Simulation summary

compound, functional, remark, result
NbC contact on InP (110), r2SCAN with HSE06 band edges, this method failed a lab check: a barrier's change between two contacts on one III–V crystal; this method failed a lab check: a barrier's change between two nitrides or other such compounds on Si or Ge, electron barrier 0.02 eV; hole barrier 1.32 eV
MgTiO₃ (101̄4)/Pt (001) interface, r2SCAN+rVV10 with HSE06 band edges, -, electron barrier 1.88 eV
NbRh contact on SiGe (001), r2SCAN with HSE06 band edges, this method failed its lab check, electron barrier 0.72 eV; hole barrier 0.31 eV
P21/c MoO2(100) on P3121 GeO2(10-10), r2SCAN+rVV10 with HSE06 band edges, this method failed a lab check: a barrier's change between two metals on one substrate, electron barrier 0.87 eV; hole barrier 4.56 eV